First-principles data

With GGA-PBEsol, we obtain for B20 CoSi (space group P213) a density of 6.85 g/cm³, an energy above competing phases of -147 meV/atom and a states at Fermi level of 0.16 per eV per atom. In the lab, CoSi (P213) shows a density of 6.5 g/cm³ (B20).
Calculations on K2CoO3 (space group Cmcm) with r²SCAN yield a theoretical band gap of 1.30 eV.
Calculations on Mg5P2Te2 (space group P21/m) with r2SCAN+rVV10 yield a theoretical band gap of 1.81 eV.
With r²SCAN, we obtain for Sr2CuNiCoFeN4 (space group P2_1/m, no. 11) a volume of 15.3 Å³/atom.
Calculations on CrTa11N12 (space group P-62m) with r²SCAN yield a largest atomic moment of 1.74 μB, a magnetisation of 0.00 T, a size of the spin polarisation at Fermi level of 0.00 % and a lead of parallel spins over the best other order of -27 meV per magnetic atom.
With r²SCAN, we obtain for ThGaSi (space group P-4m2, no. 115) an energy of formation of -0.67 eV/atom.
Calculations on Cr4Se3S3 (space group Cmc21) with r2SCAN+rVV10 yield a largest atomic moment of 2.75 μB, a magnetisation of 0.00 T and a lead of parallel spins over the best other order of -17 meV per magnetic atom.
With r²SCAN, we obtain for the (10-10) facet of Sc2GaVN2 (space group P6_3/mmc, no. 194) a surface energy of 1.44 J/m2.